Computed values

PET-MAD-S 1.6 (machine-learned potential) predicts that Sn3Mg4Ca in P4/mmm has a heat of formation of -0.37 eV atom⁻¹. DFT (LDA) gives Cd2Mg2RbKCs2Sb4 in Fmm2 a heat of formation of -0.54 eV atom⁻¹. DFT-PBEsol predicts that Au5InSb2 in P2_1/m has a heat of formation of 0.00 eV atom⁻¹. optB88-vdW gives ZrSeTe in P2_1/m (remark: doubtful: it includes the strain energy of another functional's geometry) a heat of formation of -1.15 eV atom⁻¹.